The (110) surface of CrTaC2 (space group P4/mmm) (6.5 Å film) was studied in DFT (PBEsol), where its E$_{vac}$ − E$_{F}$ equals 4.05 eV.